Computed values

* GaCsSe2-mC64: r2SCAN+rVV10 incompressibility 28 GPa